DFT results

When RbTaP₂O₈ (C2/m) (+1.5% uniaxial strain along [001]) is calculated with PBEsol, the computed band gap Eg is 3.42 eV.